Computed values

With DFT (r2SCAN), we obtain for a Zn atom (bonded to 5 O; 3.94 Å from the defect) at an O vacancy holding one H (charge +1; as H on metal; the missing O was bonded to 1 In, 2 Ga and 1 Zn; nearest metals Ga at 2.0 Å, Zn at 2.1 Å, In at 2.3 Å, Ga at 2.4 Å and Ga at 3.4 Å) in amorphous In-Ga-Zn oxide (In:Ga:Zn = 2:3:1) (remark: such values missed their lab check; a learned potential made the glass; includes a lasting rearrangement of the glass) a zinc-67 quadrupolar coupling C_Q of 20.1 MHz and a quadrupolar asymmetry of 0.46.

With LAK on r²SCAN geometries, we obtain for a Zn atom (bonded to 3 O; to 4 O without the defect; 3.78 Å from the defect) at an O vacancy (charge 0; the missing O was bonded to 1 In and 3 Zn; nearest metals Zn at 1.7 Å, Zn at 1.7 Å, Zn at 1.7 Å, In at 2.5 Å and In at 3.4 Å) in amorphous indium zinc oxide with an atomic In:Zn ratio of 1:5 (remark: such values missed their lab check; a learned potential made the glass) a zinc-67 quadrupolar coupling C_Q of 56.1 MHz.

Calculations on a Zn atom (bonded to 4 O at 1.93 to 2.09 Å) in amorphous indium zinc oxide with an atomic In:Zn ratio of 2:1 (pristine, quenched model 8) with DFT (r2SCAN) (remark: such values missed their lab check; a learned potential made the glass) yield a zinc-67 quadrupolar coupling C_Q of 35.7 MHz and a quadrupolar asymmetry of 0.44.

Calculations on a Zn atom (bonded to 4 O; 2.53 Å from the defect) at an O vacancy (charge +2; the missing O was bonded to 1 In, 1 Ga and 1 Zn; nearest metals Zn at 1.9 Å, In at 2.2 Å, Zn at 2.5 Å, Ga at 3.1 Å and Zn at 3.4 Å) in a-InGaZnO<sub>4</sub> obtained at a quenching rate of 270 K ps⁻¹ with LAK on r²SCAN geometries (remark: such values missed their lab check; a learned potential made the glass; includes a lasting rearrangement of the glass) yield a zinc-67 quadrupolar coupling C_Q of 29.4 MHz.

Calculations on a Zn atom (bonded to 3 O; to 4 O without the defect; 2.49 Å from the defect) at an O vacancy holding one H (charge +1; as H on metal; the missing O was bonded to 5 Zn; nearest metals Zn at 1.9 Å, Zn at 2.0 Å, Zn at 2.1 Å, Zn at 2.4 Å and Zn at 2.5 Å) in amorphous indium zinc oxide with an atomic In:Zn ratio of 1:2 with DFT (r2SCAN) (remark: such values missed their lab check; a learned potential made the glass) yield a zinc-67 quadrupolar coupling C_Q of 53.8 MHz and a quadrupolar asymmetry of 0.43.

Calculations on a Zn atom (bonded to 4 O; 2.95 Å from the defect) at an O vacancy (charge +2; the missing O was bonded to 2 Ga and 1 Zn; nearest metals Zn at 2.5 Å, Ga at 2.9 Å, Ga at 2.9 Å, Zn at 2.9 Å and Ga at 3.1 Å) in amorphous gallium zinc oxide with an atomic Ga:Zn ratio of 1:1 with DFT (r2SCAN) (remark: such values missed their lab check; a learned potential made the glass; includes a lasting rearrangement of the glass; the sign means little, as η is near 1) yield a zinc-67 quadrupolar coupling C_Q of 24.0 MHz and a quadrupolar asymmetry of 0.99.

With DFT (r2SCAN), we obtain for a Zn atom (bonded to 4 O; 3.90 Å from the defect) at an O vacancy with one H 2.4 Å away (charge -1; as H on metal; the missing O was bonded to 4 Zn; the metals nearest to the vacant site are Zn at 1.6 Å, Zn at 1.6 Å, Zn at 1.8 Å, Zn at 2.3 Å and Zn at 3.2 Å) in amorphous gallium zinc oxide with an atomic Ga:Zn ratio of 1:5 (remark: such values missed their lab check; a learned potential made the glass; the structure isn't a minimum in HSE06; it may ionize in a larger cell; metals trap two of the electrons, and in HSE06 such forms are almost never as stable as charge +1) a zinc-67 quadrupolar coupling C_Q of -14.2 MHz and a quadrupolar asymmetry of 0.73.

Calculations on a Zn atom (bonded to 4 O; 3.25 Å from the defect) at an O vacancy (charge +2; the missing O was bonded to 1 Ga and 2 Zn; nearest metals Zn at 2.4 Å, Ga at 2.4 Å, Zn at 3.0 Å, Zn at 3.2 Å and Zn at 3.5 Å) in amorphous Ga-Zn oxide (Ga:Zn = 1:2) with HSE06 on r²SCAN geometries (remark: such values missed their lab check; a learned potential made the glass) yield a zinc-67 quadrupolar coupling C_Q of 17.8 MHz.

Calculations on a Zn atom (bonded to 4 O; 3.43 Å from the defect) at an O vacancy holding two H (charge 0; as two H on metals; the missing O was bonded to 1 Ga and 3 Zn; nearest metals Ga at 1.6 Å, Zn at 2.1 Å, Zn at 2.2 Å, Zn at 2.7 Å and Zn at 3.4 Å) in amorphous indium gallium zinc oxide with an atomic ratio of In:Ga:Zn = 1:3:6 with DFT (r2SCAN) (remark: such values missed their lab check; a learned potential made the glass) yield a zinc-67 quadrupolar coupling C_Q of 18.4 MHz and a quadrupolar asymmetry of 0.61.

Calculations on a Zn atom (bonded to 5 O; 3.91 Å from the defect) at an O vacancy with one H 4.1 Å away (charge -1; as H on metal; the missing O was bonded to 1 In and 3 Zn; the metals nearest to the vacant site are In at 1.4 Å, Zn at 1.8 Å, Zn at 2.1 Å, Zn at 2.7 Å and Zn at 3.3 Å) in amorphous indium zinc oxide with an atomic In:Zn ratio of 1:3 with HSE06 on r²SCAN geometries (remark: such values missed their lab check; a learned potential made the glass; it may ionize in a larger cell; metals trap two of the electrons, and in HSE06 such forms are almost never as stable as charge +1) yield a zinc-67 quadrupolar coupling C_Q of 20.4 MHz.

Calculations on a Zn atom (bonded to 4 O; 2.54 Å from the defect) at interstitial H (charge -1; as a hydroxyl; nearest metals Ga at 2.4 Å, Ga at 2.5 Å, Zn at 2.5 Å, In at 2.7 Å and In at 2.7 Å) in amorphous In-Ga-Zn oxide (In:Ga:Zn = 3:2:1) with LAK on r²SCAN geometries (remark: such values missed their lab check; a learned potential made the glass; it may ionize in a larger cell; metals trap two of the electrons, and in HSE06 such forms are almost never as stable as charge +1) yield a zinc-67 quadrupolar coupling C_Q of 24.7 MHz.

Calculations on a Zn atom (with a share of the trapped electrons; neighbours O at 1.86, 1.99 and 2.01 Å; nearest metal In at 2.66 Å; 5.62 Å from the defect) at interstitial H (charge -1; as a hydroxyl; nearest metals In at 2.5 Å, In at 2.7 Å, In at 2.8 Å, In at 2.8 Å and In at 3.1 Å) in amorphous indium zinc oxide with an atomic In:Zn ratio of 1:1 with LAK on r²SCAN geometries (remark: such values missed their lab check; a learned potential made the glass; it may ionize in a larger cell; metals trap two of the electrons, and in HSE06 such forms are almost never as stable as charge +1) yield a zinc-67 quadrupolar coupling C_Q of -23.4 MHz and a quadrupolar asymmetry of 0.21.

With DFT (r2SCAN), we obtain for a Zn atom (bonded to 4 O at 1.93 to 1.98 Å) (the lower in coupling of 2 such) in amorphous indium gallium zinc oxide with an atomic ratio of In:Ga:Zn = 1:2:1 (pristine, quenched model 7) (remark: such values missed their lab check; a learned potential made the glass) a zinc-67 quadrupolar coupling C_Q of -15.2 MHz and a quadrupolar asymmetry of 0.76.

Calculations on a Zn atom (bonded to 4 O; 3.13 Å from the defect) at an O vacancy holding two H (charge +2; as one H on metal and a hydroxyl; the missing O was bonded to 1 Ga and 3 Zn; nearest metals Zn at 1.9 Å, Zn at 2.0 Å, Zn at 2.3 Å, Ga at 3.1 Å and Zn at 3.4 Å) in amorphous indium gallium zinc oxide with an atomic ratio of In:Ga:Zn = 2:1:3 with LAK on r²SCAN geometries (remark: such values missed their lab check; a learned potential made the glass) yield a zinc-67 quadrupolar coupling C_Q of 15.5 MHz.

Calculations on a Zn atom (bonded to 4 O; to 5 O without the defect; 2.50 Å from the defect) at an O vacancy (charge 0; the missing O was bonded to 1 In, 1 Ga and 1 Zn; nearest metals Ga at 1.5 Å, In at 1.8 Å, Zn at 2.5 Å, Ga at 3.3 Å and Ga at 3.5 Å) in amorphous In-Ga-Zn oxide (In:Ga:Zn = 1:4:1) with DFT (r2SCAN) (remark: such values missed their lab check; a learned potential made the glass; the sign means little, as η is near 1) yield a zinc-67 quadrupolar coupling C_Q of 27.8 MHz and a quadrupolar asymmetry of 0.90.

Calculations on a Zn atom (bonded to 4 O and 1 H; to 5 O without the defect; 1.77 Å from the defect) at interstitial H (charge -1; as H on metal; nearest metals Zn at 1.8 Å, Zn at 1.8 Å, Zn at 2.5 Å, Zn at 2.7 Å and In at 3.0 Å) in amorphous indium gallium zinc oxide with an atomic ratio of In:Ga:Zn = 1:1:2 with LAK on r²SCAN geometries (remark: such values missed their lab check; a learned potential made the glass; usually not the lowest form at this charge) yield a zinc-67 quadrupolar coupling C_Q of 18.3 MHz.

With HSE06 on r²SCAN geometries, we obtain for a Zn atom (bonded to 4 O at 1.92 to 2.24 Å) in amorphous Ga-Zn oxide (Ga:Zn = 2:1) (defect-free, quenched sample 5) (remark: such values missed their lab check; a learned potential made the glass) a zinc-67 quadrupolar coupling C_Q of 38.8 MHz.

Calculations on a Zn atom (bonded to 4 O; 3.51 Å from the defect) at interstitial H (charge -1; as H on metal; nearest metals Ga at 1.6 Å, Ga at 2.3 Å, Ga at 2.6 Å, Ga at 3.0 Å and Ga at 3.2 Å) in amorphous gallium zinc oxide with an atomic Ga:Zn ratio of 5:1 with DFT (r2SCAN) (remark: such values missed their lab check; a learned potential made the glass; usually not the lowest form at this charge) yield a zinc-67 quadrupolar coupling C_Q of -5.2 MHz and a quadrupolar asymmetry of 0.88.

Calculations on a Zn atom (bonded to 4 O; to 5 O without the defect; 2.50 Å from the defect) at an O vacancy with one H 2.5 Å away (charge -1; as H on metal; the missing O was bonded to 2 In and 1 Ga; the metals nearest to the vacant site are In at 1.4 Å, Ga at 1.6 Å, In at 2.2 Å, In at 3.2 Å and In at 3.5 Å) in amorphous indium gallium zinc oxide with an atomic ratio of In:Ga:Zn = 10:1:1 with LAK on r²SCAN geometries (remark: such values missed their lab check; a learned potential made the glass; metals trap two of the electrons, and in HSE06 such forms are almost never as stable as charge +1) yield a zinc-67 quadrupolar coupling C_Q of 34.7 MHz.

With DFT (r2SCAN), we obtain for a Zn atom (neighbours O at 1.92, 2.00 and 2.01 Å; H at 1.56 Å; nearest metal In at 2.89 Å; 1.56 Å from the defect) at interstitial H (charge -1; as H on metal; nearest metals Zn at 1.6 Å, In at 2.0 Å, Zn at 2.4 Å, Zn at 2.6 Å and Zn at 3.2 Å) in amorphous indium gallium zinc oxide with an atomic ratio of In:Ga:Zn = 5:1:6 (remark: such values missed their lab check; a learned potential made the glass; usually not the lowest form at this charge; includes a lasting rearrangement of the glass) a zinc-67 quadrupolar coupling C_Q of -23.2 MHz and a quadrupolar asymmetry of 0.50.

Calculations on a Zn atom (bonded to 4 O; 2.76 Å from the defect) at an O vacancy (charge +2; the missing O was bonded to 2 In and 2 Zn; nearest metals In at 2.1 Å, Zn at 2.2 Å, In at 2.6 Å, Zn at 2.8 Å and In at 3.4 Å) in amorphous indium gallium zinc oxide with an atomic ratio of In:Ga:Zn = 5:1:3 with LAK on r²SCAN geometries (remark: such values missed their lab check; a learned potential made the glass; the sign means little, as η is near 1) yield a zinc-67 quadrupolar coupling C_Q of 17.7 MHz.

Calculations on a Zn atom (bonded to 4 O; 3.79 Å from the defect) at an O vacancy holding two H (charge +2; as one H on metal and a hydroxyl; the missing O was bonded to 1 In, 1 Ga and 2 Zn; nearest metals Ga at 1.9 Å, Zn at 2.0 Å, In at 2.6 Å, Ga at 3.3 Å and Zn at 3.5 Å) in amorphous In-Ga-Zn oxide (In:Ga:Zn = 1:1:4) with DFT (r2SCAN) (remark: such values missed their lab check; a learned potential made the glass; the structure isn't a minimum in HSE06) yield a zinc-67 quadrupolar coupling C_Q of 14.8 MHz and a quadrupolar asymmetry of 0.84.